First-principles data

[HSE06] Cs2Sn2Br3Cl2I (Amm2): crystal density = 3.847 g/cc, mean nearest-neighbour distance = 3.027 angstrom, lattice constant a = 5.576 angstrom, unit-cell edge length b = 12.21 angstrom, unit-cell edge length c = 11.92 angstrom, mean nearest-neighbour distance of Cl = 2.798 angstrom
[r²SCAN] Cu2SiSeTe2 (Cmc2_1) (remark: without LO-TO splitting): ω_max(Γ) = 364 cm-1
[r²SCAN] BaWSe4 (I4_1/amd), +1% equibiaxial strain in (001): lattice constant a = 10.43 angstrom, unit-cell edge length c = 8.204 angstrom, crystal density = 4.746 g/cc, mean nearest-neighbour distance = 2.481 angstrom, shortest Ba–neighbor distance in the first coordination shell = 3.318 angstrom, first-shell Ba bond distance (max.) = 3.412 angstrom
[HSE06] Na2CaPbBr6 (R3): calculated minimum direct band gap = 4.848 eV
[HSE06] SrCaGa (P4/nmm): lowest optical-branch frequency at the BZ center (negative for an imaginary mode) = 64.78 cm-1
[PET-OMat-S (machine-learned potential)] YCu3B2 (P6/mmm) (remark: without LO-TO splitting): ω_max(Γ) = 410 cm-1
[MS-B86bl] Fe3Zn (Pm-3m): net magnetic moment μ = 1.9 μ_B/atom
[r²SCAN] MgCd2HgTe4 (Amm2): lowest optical-branch frequency at the BZ center (negative for an imaginary mode) = 21.33 cm-1, average lattice thermal conductivity at room temperature = 1.838 W m⁻¹ K⁻¹, isotopically pure lattice thermal conductivity κ_pure at room temperature, averaged over x, y and z = 1.856 W m⁻¹ K⁻¹